Computed values

| Crystal | Functional | Result |
|---|---|---|
| Ta5B6(010) on top of CoSi2(111) | r2SCAN+rVV10 | shortest interatomic distance across the interface 2.02 Å |
| Im-3m Nb(100) on Fm-3m GeTe(100) | r2SCAN+rVV10 | shortest interatomic distance across the interface 2.51 Å; interface dipole -0.86 eV |